With DFT-r2SCAN, we obtain for Sr2ZnSnO5 [Cmc21] a theoretical energy band gap of 2.36 eV. Calculations on β-BaHf(PO4)2 with DFT-r2SCAN yield a theoretical energy band gap of 5.11 eV. With DFT-r2SCAN, we obtain for monoclinic AgGeTeO6 [C2/c, #15] a theoretical energy band gap of 0.71 eV. With DFT-r2SCAN, we obtain for tetragonal tantalum oxyphosphate [P4/n, #85] a theoretical energy band gap of 4.42 eV. Calculations on tetragonal FeNbMoO6 [P42nm, #102] with r2SCAN+U yield a theoretical energy band gap of 0.94 eV. With r2SCAN+rVV10, we obtain for SnSbBS4 [P21] a theoretical energy band gap of 1.80 eV. Calculations on tetragonal InMo4O6 [P4/mbm, #127] with DFT-r2SCAN yield a theoretical energy band gap of 0.00 eV.